We ran WC on cubic intermetallic LiZrRhSn (F-43m) and found that its orientationally averaged effective hole mass (harmonic average) is 0.968 m₀.